YIrO5 [C2/c, #15], (110) facet, top layer a half layer of O, then O and O by DFT (r2SCAN) → E_vac − EF 6.74 eV